Ta2TiNb3 (R-3m), on the lattice of Ta2Nb3V by HSE06 → calculated band gap 0.00 eV
AgGa2AsSe2 (I-4m2, #119) by evGW@r2SCAN → calculated band gap 0.95 eV
Ga4TeSe5 (P1, #1) by r²SCAN → calculated band gap 1.16 eV
Pb2SiC (P3m1, #156) by optPBE-vdW → calculated band gap 0.00 eV